[r2SCAN molecular dynamics] SiGe [F4̄3m, no. 216], primary knock-on germanium atom, T = 0 K, 144 atoms, CN = 4 (Si), initial velocity along [1 0.08 0.09], 55° off the PKA→bonded neighbor vector, impact parameter b = 1.4 Å to Si 4.4 Å ahead (remark: not checked against measurements; from the kinematics of one head-on collision with a free atom): E_min of Xe ions to transfer E_d (any surviving defect) = 21.5 eV, electron beam energy threshold for any lasting displacement damage = 452 keV
[r2SCAN molecular dynamics] Al2O3, recoiling O atom, corundum structure, bonded to 4 Al, 190-atom cell at 0 K, kicked about 3° off [0001], 49° from pointing at a bonded neighbour, on a line that passes 0.3 Å from the O atom 4.3 Å ahead (remark: this method missed its lab check in oxides; from the kinematics of one head-on collision with a free atom): E_min of Xe ions to transfer E_d (any surviving defect) = 88.3 eV, electron beam energy threshold for any lasting displacement damage = 207 keV
[r2SCAN molecular dynamics] MgO [Fm3̄m, no. 225], primary knock-on magnesium atom, T = 0 K, 184 atoms, CN = 6 (O), initial velocity along [-0.1 0.11 -1], 8° off the PKA→bonded neighbor vector, impact parameter b = 0.3 Å to O 2.1 Å ahead (remark: this method missed its lab check in oxides; from the kinematics of one head-on collision with a free atom): E_min of Xe ions to transfer E_d (any surviving defect) = 176 eV, electron beam energy threshold for any lasting displacement damage = 635 keV
[r2SCAN molecular dynamics] Si₃N₄, primary knock-on nitrogen atom, β-Si₃N₄ structure, PKA off the threefold axes with 3 Si neighbors, 182-atom supercell, 0 K, recoil direction [-0.03 -0.1 0.13 1], 60° from the direction to a bonded neighbor, impact parameter 0.3 Å with the Si atom 3.4 Å ahead (remark: not checked against measurements; from the kinematics of one head-on collision with a free atom): E_min of Xe ions to transfer E_d (any surviving defect) = 154 eV, electron beam energy threshold for any lasting displacement damage = 271 keV
[r2SCAN molecular dynamics] SiO₂, primary knock-on oxygen atom, α-quartz structure, PKA coordinated by 2 Si, 180-atom supercell, T = 0 K, recoil directed away from a bonded neighbor ~3° off that bond axis, 43° from the direction to a bonded atom and 109° from the c axis, impact parameter 1.1 Å to the Si atom 1.2 Å ahead (remark: this method missed its lab check in oxides; from the kinematics of one head-on collision with a free atom): E_min of Xe ions to transfer E_d (any surviving defect) = 46.5 eV, electron beam energy threshold for any lasting displacement damage = 118 keV
[r2SCAN molecular dynamics] Si [Fd3̄m, no. 227], primary knock-on silicon atom, T = 0 K, 144 atoms, CN = 4 (Si), initial velocity along [-0.49 -1 -0.87], 56° off the PKA→bonded neighbor vector, impact parameter b = 1.4 Å to Si 3.6 Å ahead (remark: not checked against measurements; may be too low, as the damage wasn't relaxed; from the kinematics of one head-on collision with a free atom): E_min of Xe ions to transfer E_d (any surviving defect) = 31.0 eV, electron beam energy threshold for any lasting displacement damage = 194 keV
[r2SCAN molecular dynamics] Ge [Fd3̄m, no. 227], primary knock-on germanium atom, 4-fold coordinated by Ge, 144 atoms in the cell, 0 K, knock-on direction ≈3° from [100] and 52° from an outward bond vector, Ge atom 1.5 Å ahead and 1.9 Å off that line (remark: not checked against measurements; from the kinematics of one head-on collision with a free atom): E_min of Xe ions to transfer E_d (any surviving defect) = 17.9 eV, electron beam energy threshold for any lasting displacement damage = 392 keV
[r2SCAN molecular dynamics] AlN [P6₃mc, no. 186], primary knock-on nitrogen atom, wurtzite, PKA bonded to 4 Al, 192-atom supercell at 0 K, recoil direction [-0.37 1 -0.63 0.32], 20° from the direction to a bonded neighbor, impact parameter 0.7 Å with the Al atom 1.8 Å ahead (remark: not checked against measurements; from the kinematics of one head-on collision with a free atom): E_min of Xe ions to transfer E_d (any surviving defect) = 107 eV, electron beam energy threshold for any lasting displacement damage = 200 keV
[r2SCAN molecular dynamics] HfO₂, primary knock-on hafnium atom, monoclinic baddeleyite structure, axes a < b < c, β = 99°, bonded to 7 O, 192-atom cell at 0 K, kicked about 3° off [100], 33° from pointing at a bonded neighbour, on a line that passes 1.1 Å from the O atom 1.7 Å ahead (remark: this method missed its lab check in oxides; may be off, as a trajectory didn't conserve energy well; the damage lies in a narrow window, as a stronger kick left none; from the kinematics of one head-on collision with a free atom): E_min of Xe ions to transfer E_d (any surviving defect) = 14.0 eV, electron beam energy threshold for any lasting displacement damage = 672 keV
[r2SCAN molecular dynamics] C [Fd3̄m, no. 227], primary knock-on carbon atom, T = 0 K, 184 atoms, CN = 4 (C), initial velocity along [-1 -0.48 0.9], 16° off the PKA→bonded neighbor vector, impact parameter b = 0.4 Å to C 1.5 Å ahead (remark: not checked against measurements; from the kinematics of one head-on collision with a free atom): E_min of Xe ions to transfer E_d (any surviving defect) = 175 eV, electron beam energy threshold for any lasting displacement damage = 239 keV
[r2SCAN molecular dynamics] GaAs [F-43m], recoiling As atom, bonded to 4 Ga, 144-atom cell at 0 K, kicked along [0.32 -0.48 1], 26° from pointing at a bonded neighbour, on a line that passes 1.1 Å from the Ga atom 2.2 Å ahead (remark: not checked against measurements; from the kinematics of one head-on collision with a free atom): E_min of Xe ions to transfer E_d (any surviving defect) = 17.7 eV, electron beam energy threshold for any lasting displacement damage = 402 keV
[r2SCAN molecular dynamics] SiC [P6₃mc, no. 186], primary knock-on carbon atom, polytype 4H, site: one of the inequivalent positions, coordination: 4 Si, cell: 192 atoms at 0 K, recoil direction: [0.59 -1 0.41 -0.04], angle to bonded-neighbor direction: 34°, impact parameter: 0.4 Å to C lying 3.0 Å ahead (remark: not checked against measurements; from the kinematics of one head-on collision with a free atom): E_min of Xe ions to transfer E_d (any surviving defect) = 92.5 eV, electron beam energy threshold for any lasting displacement damage = 137 keV